{"formula": "H-terminated Si(001)-(2×1) with rebonded SB steps", "case": "reaction BH3(g) + H* → BH2* + H2(g) (exchange with a surface group; the two bonds swap partners) at a surface Si atom that is rebonded to a step, cell cross-section 4.73 nm² parallel to the surface", "xc": "RPBE//r2SCAN+rVV10", "remark": "not checked against measurements; a higher saddle may lie on the way; other bonds change too; the saddle covers only a later part of the step", "activation energy of the reverse reaction starting from the adsorbed products [eV]": 0.57}